{"formula": "β-Ag3VO4", "xc": "r2SCAN, without spin-orbit coupling, at 300 K", "m*_DOS,e [m₀]": 0.68, "hole DOS mass [m₀]": 4.43}
{"formula": "BaTe3O7", "sg": "#14", "xc": "r2SCAN, without spin-orbit coupling, at 300 K", "m*_DOS,e [m₀]": 4.18, "hole DOS mass [m₀]": 15.71}
{"formula": "SnGe2O6", "sg": "#136", "xc": "r2SCAN+rVV10", "m*_DOS,e [m₀]": 0.24, "hole DOS mass [m₀]": 1.44, "minimum energy separation to the next conduction band for states near the CBM [eV]": 2.87, "electron effective mass in the lightest direction [m₀]": 0.22, "electron effective mass in the heaviest direction [m₀]": 0.26, "magnitude of the exchange splitting of the conduction band edge [eV]": 0.00}
{"formula": "LiTl(CN)4", "sg": "#215", "xc": "a calculation of effective masses (r2SCAN on HSE06's structure, without spin-orbit coupling)", "m*_DOS,e [m₀]": 2.47, "hole DOS mass [m₀]": 21.16, "direction-averaged hole mass [m₀]": 5.74, "minimum energy separation to the next conduction band for states near the CBM [eV]": 0.33, "electron effective mass in the lightest direction [m₀]": 3.09, "electron effective mass in the heaviest direction [m₀]": 3.09}
{"formula": "MgCd7Te8", "sg": "F-43m", "xc": "r2SCAN+rVV10", "m*_DOS,e [m₀]": 0.11, "hole DOS mass [m₀]": 1.83, "minimum energy separation to the next conduction band for states near the CBM [eV]": 0.80, "electron effective mass in the lightest direction [m₀]": 0.11, "electron effective mass in the heaviest direction [m₀]": 0.11, "magnitude of the exchange splitting of the conduction band edge [eV]": 0.00}
{"formula": "PbSi3O8", "sg": "#154", "xc": "r2SCAN meta-GGA", "m*_DOS,e [m₀]": 1.01, "hole DOS mass [m₀]": 9.89, "minimum energy separation to the next conduction band for states near the CBM [eV]": 0.41, "electron effective mass in the lightest direction [m₀]": 0.87, "electron effective mass in the heaviest direction [m₀]": 1.23, "magnitude of the exchange splitting of the conduction band edge [eV]": 0.00}
{"formula": "AgMg2GaTe4 (silver magnesium gallium telluride)", "sg": "#121", "xc": "r2SCAN+rVV10", "m*_DOS,e [m₀]": 0.30, "hole DOS mass [m₀]": 0.99, "minimum energy separation to the next conduction band for states near the CBM [eV]": 0.82, "electron effective mass in the lightest direction [m₀]": 0.23, "electron effective mass in the heaviest direction [m₀]": 0.28, "magnitude of the exchange splitting of the conduction band edge [eV]": 0.00}
{"formula": "BaCdF4", "sg": "Cmc21", "xc": "r2SCAN+rVV10", "m*_DOS,e [m₀]": 0.59, "hole DOS mass [m₀]": 9.18, "minimum energy separation to the next conduction band for states near the CBM [eV]": 2.19, "electron effective mass in the lightest direction [m₀]": 0.57, "electron effective mass in the heaviest direction [m₀]": 0.67, "magnitude of the exchange splitting of the conduction band edge [eV]": 0.00}
{"formula": "Rb2KAlF6 (rubidium potassium aluminum fluoride)", "sg": "#225", "xc": "r2SCAN meta-GGA", "m*_DOS,e [m₀]": 0.50, "hole DOS mass [m₀]": 27.39, "minimum energy separation to the next conduction band for states near the CBM [eV]": 2.14, "electron effective mass in the lightest direction [m₀]": 0.51, "electron effective mass in the heaviest direction [m₀]": 0.51, "magnitude of the exchange splitting of the conduction band edge [eV]": 0.00}
{"formula": "Sc3Al5O12 (scandium aluminum oxide)", "sg": "#230", "xc": "r2SCAN meta-GGA", "m*_DOS,e [m₀]": 1.77, "hole DOS mass [m₀]": 8.47, "minimum energy separation to the next conduction band for states near the CBM [eV]": 0.13, "electron effective mass in the lightest direction [m₀]": 1.87, "electron effective mass in the heaviest direction [m₀]": 1.87, "magnitude of the exchange splitting of the conduction band edge [eV]": 0.00}
{"formula": "ordered MgSnAs1.5P0.5", "sg": "#5", "xc": "r2SCAN meta-GGA", "m*_DOS,e [m₀]": 0.11, "hole DOS mass [m₀]": 0.70, "minimum energy separation to the next conduction band for states near the CBM [eV]": 0.59, "electron effective mass in the lightest direction [m₀]": 0.11, "electron effective mass in the heaviest direction [m₀]": 0.13, "magnitude of the exchange splitting of the conduction band edge [eV]": 0.00}
{"formula": "Sr2Sb2O7", "sg": "#74", "xc": "r2SCAN meta-GGA", "m*_DOS,e [m₀]": 0.34, "hole DOS mass [m₀]": 3.48, "minimum energy separation to the next conduction band for states near the CBM [eV]": 3.10, "electron effective mass in the lightest direction [m₀]": 0.32, "electron effective mass in the heaviest direction [m₀]": 0.36, "magnitude of the exchange splitting of the conduction band edge [eV]": 0.00}
{"formula": "ordered In0.5Al0.5P", "sg": "#115", "xc": "a calculation of effective masses (r2SCAN on HSE06's structure, without spin-orbit coupling)", "m*_DOS,e [m₀]": 0.75, "hole DOS mass [m₀]": 1.08, "direction-averaged hole mass [m₀]": 0.47, "minimum energy separation to the next conduction band for states near the CBM [eV]": 0.00, "electron effective mass in the lightest direction [m₀]": 0.31, "electron effective mass in the heaviest direction [m₀]": 0.52}
{"formula": "AgGaTe2", "sg": "I-42d", "xc": "r2SCAN meta-GGA", "m*_DOS,e [m₀]": 0.08, "hole DOS mass [m₀]": 0.46, "minimum energy separation to the next conduction band for states near the CBM [eV]": 1.38, "electron effective mass in the lightest direction [m₀]": 0.08, "electron effective mass in the heaviest direction [m₀]": 0.10, "magnitude of the exchange splitting of the conduction band edge [eV]": 0.00}
{"formula": "zincblende MgS", "xc": "a calculation of effective masses (r2SCAN on HSE06's structure, without spin-orbit coupling)", "m*_DOS,e [m₀]": 0.28, "hole DOS mass [m₀]": 6.20, "direction-averaged hole mass [m₀]": 1.58, "minimum energy separation to the next conduction band for states near the CBM [eV]": 4.28, "electron effective mass in the lightest direction [m₀]": 0.28, "electron effective mass in the heaviest direction [m₀]": 0.28}
{"formula": "Mg3MoO6 (magnesium molybdenum oxide)", "sg": "#146", "xc": "a calculation of effective masses (r2SCAN on HSE06's structure, without spin-orbit coupling)", "m*_DOS,e [m₀]": 6.53, "hole DOS mass [m₀]": 5.26, "direction-averaged hole mass [m₀]": 3.57, "minimum energy separation to the next conduction band for states near the CBM [eV]": 0.18, "electron effective mass in the lightest direction [m₀]": 2.20, "electron effective mass in the heaviest direction [m₀]": 9.05}
{"formula": "Bi12RuO20 (bismuth ruthenium oxide)", "sg": "#197", "xc": "r2SCAN meta-GGA", "m*_DOS,e [m₀]": 2.69, "hole DOS mass [m₀]": 11.30, "minimum energy separation to the next conduction band for states near the CBM [eV]": 0.00, "electron effective mass in the lightest direction [m₀]": 1.01, "electron effective mass in the heaviest direction [m₀]": 1.01, "magnitude of the exchange splitting of the conduction band edge [eV]": 0.00}
{"formula": "ordered In0.75Al0.25As", "sg": "#215", "xc": "r2SCAN+rVV10, without spin-orbit coupling, at 300 K", "m*_DOS,e [m₀]": 0.06, "hole DOS mass [m₀]": 2.01}
{"formula": "RbTlSiS3", "sg": "#12", "xc": "r2SCAN+rVV10", "m*_DOS,e [m₀]": 1.53, "hole DOS mass [m₀]": 2.23, "minimum energy separation to the next conduction band for states near the CBM [eV]": 0.98, "electron effective mass in the lightest direction [m₀]": 0.78, "electron effective mass in the heaviest direction [m₀]": 2.40, "magnitude of the exchange splitting of the conduction band edge [eV]": 0.00}
{"formula": "Zr3GeO8", "sg": "#121", "xc": "r2SCAN, without spin-orbit coupling, at 300 K", "m*_DOS,e [m₀]": 2.82, "hole DOS mass [m₀]": 4.11}
{"formula": "BeP2N4", "sg": "#227", "xc": "a calculation of effective masses (r2SCAN on HSE06's structure, without spin-orbit coupling)", "m*_DOS,e [m₀]": 1.01, "hole DOS mass [m₀]": 6.04, "direction-averaged hole mass [m₀]": 0.82, "minimum energy separation to the next conduction band for states near the CBM [eV]": 0.00, "electron effective mass in the lightest direction [m₀]": 0.48, "electron effective mass in the heaviest direction [m₀]": 0.48}
{"formula": "palmierite-type Sr3V2O8", "xc": "a calculation of effective masses (r2SCAN on HSE06's structure, without spin-orbit coupling)", "m*_DOS,e [m₀]": 4.90, "hole DOS mass [m₀]": 8.12, "direction-averaged hole mass [m₀]": 3.07, "minimum energy separation to the next conduction band for states near the CBM [eV]": 0.25, "electron effective mass in the lightest direction [m₀]": 2.38, "electron effective mass in the heaviest direction [m₀]": 2.60}
{"formula": "TiSb12O20", "sg": "#197", "xc": "r2SCAN meta-GGA", "m*_DOS,e [m₀]": 3.10, "hole DOS mass [m₀]": 3.24, "minimum energy separation to the next conduction band for states near the CBM [eV]": 0.00, "electron effective mass in the lightest direction [m₀]": 1.00, "electron effective mass in the heaviest direction [m₀]": 1.00, "magnitude of the exchange splitting of the conduction band edge [eV]": 0.00}
{"formula": "Mg2CdO3 (magnesium cadmium oxide)", "sg": "#71", "xc": "r2SCAN+rVV10", "m*_DOS,e [m₀]": 0.30, "hole DOS mass [m₀]": 3.84, "electron effective mass in the lightest direction [m₀]": 0.29, "electron effective mass in the heaviest direction [m₀]": 0.32, "magnitude of the exchange splitting of the conduction band edge [eV]": 0.00, "minimum energy spacing between the highest and second-highest valence bands near the band edge [eV]": 0.57}
{"formula": "hexagonal YInO3", "sg": "#185", "xc": "r2SCAN+rVV10", "m*_DOS,e [m₀]": 0.40, "hole DOS mass [m₀]": 7.55, "minimum energy separation to the next conduction band for states near the CBM [eV]": 0.88, "electron effective mass in the lightest direction [m₀]": 0.40, "electron effective mass in the heaviest direction [m₀]": 0.43, "magnitude of the exchange splitting of the conduction band edge [eV]": 0.00}
{"formula": "BaTe3", "sg": "P-421m", "xc": "r2SCAN, without spin-orbit coupling, at 300 K", "m*_DOS,e [m₀]": 0.81, "hole DOS mass [m₀]": 4.72}
{"formula": "GeS2", "sg": "#122", "xc": "a calculation of effective masses (r2SCAN on HSE06's structure, without spin-orbit coupling)", "m*_DOS,e [m₀]": 2.83, "hole DOS mass [m₀]": 2.40, "direction-averaged hole mass [m₀]": 1.55, "minimum energy separation to the next conduction band for states near the CBM [eV]": 0.00, "electron effective mass in the lightest direction [m₀]": 0.82, "electron effective mass in the heaviest direction [m₀]": 1.49}
{"formula": "MgZnS2", "sg": "I-42d", "xc": "r2SCAN+rVV10, without spin-orbit coupling, at 300 K", "m*_DOS,e [m₀]": 0.24, "hole DOS mass [m₀]": 2.94}
{"formula": "LiCl (lithium chloride)", "sg": "#186", "xc": "a calculation of effective masses (r2SCAN on HSE06's structure, without spin-orbit coupling)", "m*_DOS,e [m₀]": 0.53, "hole DOS mass [m₀]": 2.84, "direction-averaged hole mass [m₀]": 2.30, "minimum energy separation to the next conduction band for states near the CBM [eV]": 2.15, "electron effective mass in the lightest direction [m₀]": 0.53, "electron effective mass in the heaviest direction [m₀]": 0.54}
{"formula": "Zn3BeS4 (zinc beryllium sulfide)", "sg": "#160", "xc": "a calculation of effective masses (r2SCAN on HSE06's structure, without spin-orbit coupling)", "m*_DOS,e [m₀]": 0.23, "hole DOS mass [m₀]": 1.74, "direction-averaged hole mass [m₀]": 0.80, "minimum energy separation to the next conduction band for states near the CBM [eV]": 0.99, "electron effective mass in the lightest direction [m₀]": 0.24, "electron effective mass in the heaviest direction [m₀]": 0.24}
{"formula": "ordered Mg0.25Hg0.5Cd0.25Se", "sg": "#121", "xc": "a calculation of effective masses (r2SCAN on HSE06's structure, without spin-orbit coupling)", "m*_DOS,e [m₀]": 0.08, "hole DOS mass [m₀]": 1.59, "direction-averaged hole mass [m₀]": 0.79, "minimum energy separation to the next conduction band for states near the CBM [eV]": 2.89, "electron effective mass in the lightest direction [m₀]": 0.08, "electron effective mass in the heaviest direction [m₀]": 0.09}
{"formula": "Mg2AsN3", "sg": "Cmc21", "xc": "a calculation of effective masses (r2SCAN on HSE06's structure, without spin-orbit coupling)", "m*_DOS,e [m₀]": 0.30, "hole DOS mass [m₀]": 2.98, "direction-averaged hole mass [m₀]": 1.43, "minimum energy separation to the next conduction band for states near the CBM [eV]": 1.69, "electron effective mass in the lightest direction [m₀]": 0.27, "electron effective mass in the heaviest direction [m₀]": 0.33}